First-principles data

*RhH(CO)4 → *Rh(CO)4 + *H on NH*-precovered Rh(111), 6.0 NH* nm⁻², simulation cell of 1.01 nm² in the surface plane by harmonic transition-state theory on r2SCAN+rVV10//rev-vdW-DF2 (remark: the same calculation in rev-vdW-DF2 missed its lab check on clean surfaces' barriers; a bond is so stretched that an adsorbate may be little more than its pieces; the layer rearranges into a higher form than its reference, and a lower one may exist; an adsorbed state may be short-lived; it may split as it lands; the slab's lower magnetic state isn't used; may be too fast, as any rise to the separated fragments isn't counted) → log10 of the forward rate constant in s⁻¹ at 200 °C 13.0, log10 of the forward rate constant in s⁻¹ at 300 °C 13.0, log10 of the forward rate constant in s⁻¹ at 400 °C 12.9
reaction Ru(PhEt)(chd)* → Ru(cyclo[C(CH2CH2)CHCHCHCHCH])(chd)* + H* on Ru(10-15), PhEt: ethylbenzene, chd: 1,3-cyclohexadiene by harmonic transition-state theory on optB88-vdW//rev-vdW-DF2 (remark: the same calculation in rev-vdW-DF2 missed its lab check on barriers; a bond is so stretched that an adsorbate may be little more than its pieces; an adsorbate's ring lies on the surface, and has nearly left its metal) → log10 of the forward rate constant in s⁻¹ at 200 °C 7.2, log10 of the forward rate constant in s⁻¹ at 300 °C 8.1, log10 of the forward rate constant in s⁻¹ at 400 °C 8.7